Crystal  Symmetry  System  Theory  Remark  Net spin moment of the cell [μB]  Largest spin moment on one atom [μB]
ordered Cd0.75Zn0.25Se0.5Te0.5  P3m1  Ga_{Zn}, 1 of 4 replaced  PBE+D4  doubtful: the moment doesn't fit the electron count, so bands are partly filled on this k-mesh  0.653  0.152